Simulation summary

## Al2PAs in R3m, -1.2% equibiaxial strain in (11-20)
PBEsol results
remark: without LO-TO splitting
highest zone-center phonon: 427 cm⁻¹